First-principles data

We ran PBEsol on cesium incorporated on the barium sublattice (Cs(Ba)) (7-fold site) in AlAs3Ba3 in #64 (1 out of 12) and found that its substitution energy E_sub is 2.14 eV.